Formula  Case  Method  Remark  Result
InGaZnO4 (amorphous, low density, 5.53 g/cm³)  O atom (of a hydroxyl; neighbours In at 2.09 Å (which has 5 O), In at 2.14 Å (6 O), In at 2.52 Å (7 O); H at 0.996 Å; 1.0 Å from the defect) at interstitial H (charge +1; as a hydroxyl; nearest metals Zn at 2.5 Å, In at 2.6 Å, In at 2.6 Å, In at 2.7 Å and Ga at 2.9 Å), 1 eV broadening, energy scale calibrated to ZnO's measured peak  LAK with a full core hole on r2SCAN geometries  such values missed their lab check; a learned potential made the glass  oxygen K-edge XAS onset (0.25 Mb cross-section threshold) 532.88 eV; centroid energy of the O K-edge absorption spectrum between 528 and 548 eV 539.65 eV; O K-edge XANES peak energy (peak 1 of 2) 534.1 eV; O K-edge XAS peak position (peak 2 of 2) 539.9 eV
amorphous indium gallium zinc oxide with an atomic ratio of In:Ga:Zn = 1:3:2  O atom (neighbours Ga at 1.85 Å (which has 4 O), Ga at 1.85 Å (4 O), Zn at 2.06 Å (4 O)), defect-free, quenched sample 4, 1 eV broadening, energy scale calibrated to ZnO's measured peak  r2SCAN with a full core hole  such values missed their lab check; a learned potential made the glass  oxygen K-edge XAS onset (0.25 Mb cross-section threshold) 532.21 eV; centroid energy of the O K-edge absorption spectrum between 528 and 548 eV 538.63 eV; O K-edge XANES peak energy (peak 1 of 3) 534.3 eV; O K-edge XAS peak position (peak 2 of 3) 537.2 eV; E_peak (O K-edge absorption, peak 3 of 3) 544.1 eV
amorphous indium gallium zinc oxide with an atomic ratio of In:Ga:Zn = 2:1:2  O atom (neighbours Ga at 1.86 Å (which has 4 O), Zn at 1.88 Å (4 O), In at 2.10 Å (5 O)), defect-free, quenched sample 2, 1 eV broadening, energy scale calibrated to ZnO's measured peak  LAK with a full core hole on r2SCAN geometries  such values missed their lab check; a learned potential made the glass  oxygen K-edge XAS onset (0.25 Mb cross-section threshold) 532.45 eV; centroid energy of the O K-edge absorption spectrum between 528 and 548 eV 538.60 eV; O K-edge XANES peak energy (peak 1 of 3) 535.2 eV; O K-edge XAS peak position (peak 2 of 3) 537.2 eV; E_peak (O K-edge absorption, peak 3 of 3) 547.4 eV
amorphous In-Ga-Zn oxide (In:Ga:Zn = 5:1:3)  O atom (neighbours Ga at 1.84 Å (which has 4 O), Zn at 1.94 Å (4 O), In at 2.08 Å (5 O); 3.46 Å from the defect) at an O vacancy (charge +2; the missing O was bonded to 3 In and 1 Zn; nearest metals Zn at 2.1 Å, In at 2.5 Å, In at 2.8 Å, In at 2.9 Å and Zn at 3.2 Å), 1 eV broadening, energy scale calibrated to ZnO's measured peak  r2SCAN with half a core hole  such values missed their lab check; a learned potential made the glass; includes a lasting rearrangement of the glass  oxygen K-edge XAS onset (0.25 Mb cross-section threshold) 532.20 eV; centroid energy of the O K-edge absorption spectrum between 528 and 548 eV 538.69 eV; O K-edge XANES peak energy (peak 1 of 2) 536.6 eV; O K-edge XAS peak position (peak 2 of 2) 543.9 eV
Ga2O3 in the amorphous state  O atom (neighbours Ga at 1.84 Å (which has 4 O), Ga at 1.90 Å (5 O), Ga at 1.91 Å (5 O)), defect-free, quenched sample 1, 1 eV broadening, energy scale calibrated to ZnO's measured peak  LAK with a full core hole on r2SCAN geometries  such values missed their lab check; a learned potential made the glass  oxygen K-edge XAS onset (0.25 Mb cross-section threshold) 533.01 eV; centroid energy of the O K-edge absorption spectrum between 528 and 548 eV 538.99 eV; O K-edge XANES peak energy (peak 1 of 4) 535.3 eV; O K-edge XAS peak position (peak 2 of 4) 538.1 eV; E_peak (O K-edge absorption, peak 3 of 4) 541.1 eV; E_peak (O K-edge XAS, peak 4 of 4) 545.3 eV
amorphous indium gallium zinc oxide with an atomic ratio of In:Ga:Zn = 4:2:3  O atom (neighbours Ga at 1.89 Å (which has 4 O), Ga at 1.92 Å (5 O), In at 2.29 Å (5 O), In at 2.30 Å (6 O)), defect-free, quenched sample 1, 1 eV broadening, energy scale calibrated to ZnO's measured peak  r2SCAN with half a core hole  such values missed their lab check; a learned potential made the glass  oxygen K-edge XAS onset (0.25 Mb cross-section threshold) 532.41 eV; centroid energy of the O K-edge absorption spectrum between 528 and 548 eV 538.69 eV; O K-edge XANES peak energy (peak 1 of 3) 534.8 eV; O K-edge XAS peak position (peak 2 of 3) 537.3 eV; E_peak (O K-edge absorption, peak 3 of 3) 540.3 eV
amorphous In-Ga-Zn oxide (In:Ga:Zn = 10:1:1)  O atom (neighbours Ga at 1.88 Å (which has 4 O), In at 2.14 Å (6 O), In at 2.22 Å (5 O), In at 2.24 Å (6 O)), defect-free, quenched sample 1, 1 eV broadening, energy scale calibrated to ZnO's measured peak  LAK with a full core hole on r2SCAN geometries  such values missed their lab check; a learned potential made the glass  oxygen K-edge XAS onset (0.25 Mb cross-section threshold) 532.25 eV; centroid energy of the O K-edge absorption spectrum between 528 and 548 eV 538.50 eV; O K-edge XANES peak energy (peak 1 of 2) 534.2 eV; O K-edge XAS peak position (peak 2 of 2) 538.4 eV
amorphous indium gallium oxide with an atomic In:Ga ratio of 1:1  O atom (neighbours Ga at 1.89 Å (which has 5 O), In at 2.13 Å (5 O), In at 2.14 Å (6 O)), defect-free, quenched sample 4, 1 eV broadening, energy scale calibrated to ZnO's measured peak  LAK with a full core hole on r2SCAN geometries  such values missed their lab check; a learned potential made the glass  oxygen K-edge XAS onset (0.25 Mb cross-section threshold) 531.41 eV; centroid energy of the O K-edge absorption spectrum between 528 and 548 eV 538.43 eV; O K-edge XANES peak energy (peak 1 of 3) 533.4 eV; O K-edge XAS peak position (peak 2 of 3) 535.4 eV; E_peak (O K-edge absorption, peak 3 of 3) 541.9 eV